Simulation summary

formula  space group  system  theory  remark  result
monoclinic HfO2  P21/c, #14  nearest-neighbor Ba_Hf–Ta_Hf pair, charge 0, spin 1/2, about C1 symmetry, nucleus: Hf with 7 O at 2.03 to 2.23 Å, 2.16 Å from the atom with the most spin  DD-PBE0 on HSE06 geometries  this charge is never the stable one  net spin on the atom (in its Voronoi cell) -0.007 electrons
diamond-cubic Ge  Fd-3m  P on Ge's site next to a vacancy of Ge, at the measured lattice, charge -2, spin 1/2, about Cs symmetry, nucleus: Ge with 4 Ge at 2.46 to 2.51 Å, 4.43 Å from the atom with the most spin, mean of 2 alike  r²SCAN on HSE06 geometries  probably depends on the cell's size; sensitive to the k-mesh  net spin on the atom (in its Voronoi cell) 0.016 electrons
bixbyite In2O3  Ia-3  N on O's site next to Sn on In's site, charge +1, spin 1/2, on the In site with 6 O at a mean 2.18 Å, about C1 symmetry, nucleus: In with 5 O at 2.13 to 2.33 Å and 1 N at 2.22 Å, 2.22 Å from the atom with the most spin  DFT-HSE06  -  net spin on the atom (in its Voronoi cell) -0.006 electrons; net s spin on the atom (in its PAW sphere) -0.006 electrons; net p spin on the atom (in its PAW sphere) -0.006 electrons; net d spin on the atom (in its PAW sphere) 0.001 electrons
hexagonal La2O3  -  Fe_La, charge +1, spin 3, about Cs symmetry, nucleus: La with 7 O at 2.32 to 2.73 Å, 3.38 Å from the atom with the most spin, mean of 2 alike  PBEsol on HSE06 geometries  not a gapped ground state in this method  net spin on the atom (in its Voronoi cell) 0.006 electrons